First-principles data

With PBE0@PBE, we obtain for tin silicide (SnSi5) (space group Imm2) (external pressure of 1.5 GPa) a computed smallest direct gap of 1.742 eV.

Calculations on ordered Na0.5K1.5S (space group Fd-3m) (keeping the NaAg3S2 lattice) with DFT-LDA yield a computed band gap of 0.97 eV.